DFT results

According to BEEF-vdW on rev-vdW-DF2 geometries, an ordered monolayer of the sulfonic acid C10H5F17O3S (R-SO3H → RSO3* + ½ H2, R = 1H,1H,2H,2H-perfluorodecyl) on pristine W(110) (grafting density 2.83 molecules/nm², 1 per simulation cell) (remark: this kind of calculation missed its lab check; such changes were mostly too negative) has a coating-induced work function change of -1.87 eV.

At the r2SCAN+rVV10 on rev-vdW-DF2 geometries level, an ordered monolayer of the thiol C12H23F3S (R-SH → RS* + H*, R = 12,12,12-trifluorododecyl, H* on a surface anion) on bare monoclinic HfO2(001) (2.53 molecules per nm², 2 per cell) (remark: this kind of calculation missed its lab check; such changes were mostly too negative; includes a rearrangement of the surface) shows a vacuum level shift ΔE_vac on coating, excluding band bending of -0.25 eV.

At the rev-vdW-DF2 level, an ordered monolayer of the phosphonic acid C11H23O3P (R-PO(OH)2 → RPO3H* + ½ H2, R = undec-10-enyl) on pristine Cu(111) (grafting density 4.55 molecules/nm², 1 per simulation cell) (remark: this kind of calculation missed its lab check; such changes were mostly too negative) shows a coating-induced work function change of -0.68 eV.

According to BEEF-vdW on rev-vdW-DF2 geometries, an ordered monolayer of the phosphonic acid C18H39O3P (R-PO(OH)2 → RPO3H* + H*, R = octadecyl, H* on a surface anion) on bare monoclinic WO3(001) (1.84 molecules per nm², 1 per cell) (remark: this kind of calculation missed its lab check; such changes were mostly too negative; protons moved, so the layer isn't quite the equation's product) has a vacuum level shift ΔE_vac on coating, excluding band bending of -1.12 eV.

According to r2SCAN+rVV10 on rev-vdW-DF2 geometries, an ordered monolayer of the silanetriol C8H20O3Si (O-H* + R-Si(OH)3 → O-Si(OH)2R* + H2O, R = octyl) on α-quartz SiO₂(0001) surface with a geminal silanol density of 9.7 nm⁻² (grafting density 3.25 molecules/nm², 2 per simulation cell) (remark: this kind of calculation missed its lab check; such changes were mostly too negative; the silanes aren't cross-linked) has a vacuum level shift ΔE_vac on coating, excluding band bending of -0.38 eV.

At the rev-vdW-DF2 level, an ordered monolayer of the carboxylic acid C12H24O2 (R-COOH → RCOO* + H*, R = undecyl, H* on a surface anion) on Al₂O₃(0001) (α phase, clean surface) (grafting density 3.41 molecules/nm², 2 per simulation cell) (remark: this kind of calculation missed its lab check; such changes were mostly too negative) shows a vacuum level shift ΔE_vac on coating, excluding band bending of -0.92 eV.

At the rev-vdW-DF2 level, an ordered monolayer of the phosphonic acid C18H39O3P (R-PO(OH)2 → RPO3H* + ½ H2, R = octadecyl) on pristine Ta(110) (grafting density 3.72 molecules/nm², 2 per simulation cell) (remark: this kind of calculation missed its lab check; such changes were mostly too negative) shows a coating-induced work function change of -2.33 eV.

At the BEEF-vdW on rev-vdW-DF2 geometries level, an ordered monolayer of the phosphonic acid C4H11O3P (R-PO(OH)2 → RPO3* + H2, R = butyl) on uncoated TiN(100) substrate (grafting density 3.2 molecules/nm², 2 per simulation cell) (remark: this kind of calculation missed its lab check; such changes were mostly too negative) shows a coating-induced work function change of 0.98 eV.

According to rev-vdW-DF2, an ordered monolayer of the thiol C12H26S (R-SH → RS* + ½ H2, R = dodecyl) on bare Mo(110) (3.58 molecules per nm², 1 per cell) (remark: this kind of calculation missed its lab check; such changes were mostly too negative) has a coating-induced work function change of -1.60 eV.

At the r2SCAN+rVV10 on rev-vdW-DF2 geometries level, an ordered monolayer of the amine C12H27N (R-NH2 → RNH2*, R = dodecyl) on bare anatase TiO2(101) (3.45 molecules per nm², 2 per cell) (remark: this kind of calculation missed its lab check; such changes were mostly too negative) shows a vacuum level shift ΔE_vac on coating, excluding band bending of -2.29 eV.

At the optB88-vdW on rev-vdW-DF2 geometries level, an ordered monolayer of the thiol C12H26S (R-SH → RS* + H*, R = dodecyl, H* on a surface anion) on bare wurtzite ZnO(10-10) (grafting density 2.98 molecules/nm², 1 per simulation cell) (remark: this kind of calculation missed its lab check; such changes were mostly too negative) shows a vacuum level shift ΔE_vac on coating, excluding band bending of -1.18 eV.

According to rev-vdW-DF2, an ordered monolayer of the alcohol C18H38O (R-OH → RO* + ½ H2, R = octadecyl) on pristine Ru(0001) (grafting density 4.54 molecules/nm², 2 per simulation cell) (remark: this kind of calculation missed its lab check; such changes were mostly too negative) has a coating-induced work function change of -1.85 eV.

At the rev-vdW-DF2 level, an ordered monolayer of the alkene C13H26 (Si-H* + R-CH=CH2 → Si-CH2CH2R*, R = undecyl) on Si(111), with one H on each top Si atom (5.21 molecules per nm², 2 per cell) (remark: this kind of calculation missed its lab check; such changes were mostly too negative) shows a vacuum level shift ΔE_vac on coating, excluding band bending of -0.81 eV.

At the BEEF-vdW on rev-vdW-DF2 geometries level, an ordered monolayer of the phosphonic acid C12H11O3P (R-PO(OH)2 → RPO3H* + H*, R = biphenyl-4-yl, H* on a surface anion) on uncoated Cu₂O(111) substrate (grafting density 4.84 molecules/nm², 3 per simulation cell) (remark: this kind of calculation missed its lab check; such changes were mostly too negative; a non-stoichiometric surface may be more stable; not every molecule is bonded to the surface; protons moved, so the layer isn't quite the equation's product; includes a rearrangement of the surface) shows a vacuum level shift ΔE_vac on coating, excluding band bending of -1.35 eV.

At the BEEF-vdW on rev-vdW-DF2 geometries level, an ordered monolayer of the amine C4H11N (R-NH2 → RNH2*, R = butyl) on pristine Co(0001) (grafting density 5.44 molecules/nm², 2 per simulation cell) (remark: this kind of calculation missed its lab check; such changes were mostly too negative) shows a coating-induced work function change of -3.11 eV.

At the BEEF-vdW on rev-vdW-DF2 geometries level, an ordered monolayer of the phosphonic acid C11H25O3P (R-PO(OH)2 → RPO3H* + H*, R = undecyl, H* on a surface anion) on bare monoclinic ZrO2(-111) (2.25 molecules per nm², 1 per cell) (remark: this kind of calculation missed its lab check; such changes were mostly too negative; protons moved, so the layer isn't quite the equation's product) shows a vacuum level shift ΔE_vac on coating, excluding band bending of -0.97 eV.